With LDA on r2SCAN+rVV10 geometries, we obtain for a slab model of the orthorhombic Pca21 HfO₂ (101) surface (free-standing, 8 cation layers) (top and bottom surfaces each with 3 adsorbed NH₃ per 36 Å² cell, polar direction c) (remark: not checked against measurements; it may have no barrier to the lower form; some molecules are loosely bound and turn easily; sensitive to the arrangement of H; only metastable) a vacuum level (VL) offset of the +P face with respect to the −P face of -2.29 eV. Calculations on a free-standing (001) film of 6 cation layers cut from polar orthorhombic (Pca21) ZrO2 (polar axis c, with 1 × (NH2⁻ added on the positive face and H⁺ added on the negative face) per 27 Å² cell) with HSE06 on r2SCAN+rVV10 geometries (remark: not checked against measurements; sensitive to the arrangement of H) yield a vacuum level (VL) offset of the +P face with respect to the −P face of -1.34 eV. With LDA on r2SCAN+rVV10 geometries, we obtain for a slab model of the orthorhombic Pca21 Hf₀.₅Zr₀.₅O₂ (111) surface (free-standing, 8 cation layers) (polar axis along c, alternating Hf and Zr planes, 1 OH⁻ adsorbed on the positive surface and 1 H⁺ on the negative surface per 45 Å² cell) (remark: not checked against measurements; sensitive to the arrangement of H) a vacuum level (VL) offset of the +P face with respect to the −P face of 0.71 eV.